{"compound": "Mg2Cd2Zn2Se5S", "space_group": "C2", "method": "r2SCAN-L", "remark": "doubtful: it includes the strain energy of another functional's geometry", "mixing energy relative to MgCdZnS3 and MgCdZnSe3 in the Imm2 structure [meV/atom]": 0.833}